Simulation summary

GGA-PBEsol gives CaZn2P2 in P-3m1, No. 164 (-1% uniaxial deformation along [0001]) (remark: without LO-TO splitting) a highest optical phonon frequency at Γ of 302 1/cm.